First-principles data

[DFT-PBEsol] ZrTiNi₂Ge₂(112̄0) surface (space group R3m), film 8.1 angstroms in thickness: ionization potential = 3.96 eV
[DFT-HSE06] B₅P₂AsSb₂(100) surface (space group C2), film 11.5 angstroms in thickness: ionization potential = 5.10 eV
[DFT-r2SCAN] Rb₂ReI₆(111) surface (space group Fm3̄m), film 6.5 angstroms in thickness (remark: not the ground state): ionization potential = 5.82 eV
[DFT-r2SCAN] CsK₂AsO₄(100) surface (space group I4̄2m), film 9.6 angstroms in thickness: ionization potential = 5.52 eV